Calculated properties

Calculations on As3Cu3La4Sb5 [Pmm2] with r2SCAN+rVV10 yield a net magnetic moment μ of 0.00 μB/atom. With r2SCAN+rVV10, we obtain for DyInS3 [R32] (remark: 4f moments left out) a net magnetic moment μ of 0.00 μB/atom. Calculations on Lu2B3 [Cmcm] with r2SCAN meta-GGA yield a net magnetic moment μ of 0.00 μB/atom. Calculations on MnSn4Te5 [Pmn21] with r2SCAN meta-GGA yield a net magnetic moment μ of 0.00 μB/atom. Calculations on AuPSi [R3m] with DFT (PBE) yield a net magnetic moment μ of 0.00 μB/atom. With r2SCAN meta-GGA, we obtain for GeN2OZn2 [Cmc21] a net magnetic moment μ of 0.00 μB/atom. Calculations on FHfN2Tb [P3m1] with r2SCAN meta-GGA (remark: 4f moments left out) yield a net magnetic moment μ of 0.00 μB/atom. Calculations on calcite-type lutetium borate with r2SCAN+U yield a net magnetic moment μ of 0.00 μB/atom.